Computed values

Formula  Space group  Functional  net magnetization [μB/atom]
monoclinic Cs₂CoZn₂O₄  C2/c, #15  r2SCAN meta-GGA  0.00